Computed values

Crystal & Space group & Case & Method & Remark & Segregation energy (on the lowest site in the fault, negative if bound) [eV] & Segregation energy (on the lowest site near the fault, negative if bound) [eV] \\
\hline
GaP & F$\bar{4}$3m & Na_i at a (110) anti-phase boundary (APB), with an in-plane translation away from the ideal structure, q = +1 & PBEsol on rescaled r2SCAN geometries (VASP) & not checked against measurements & -0.010 & -0.098 \\